compound; space group; method; result
CsInBr3; Fm-3m, no. 225; r2SCAN+rVV10; "electron effective mass for density of states calculations 0.65 m0; lightest principal electron mass 0.24 m0; electron effective mass in the heaviest direction 0.24 m0; energy separation to the next conduction band at the CBM 3.73 eV; valence-band DOS effective mass 2.77 m0; hole effective mass in the lightest direction 0.51 m0"
Na8S3; P-3m1, no. 164; PBEsol; net spin moment 0.00 Bohr magnetons per atom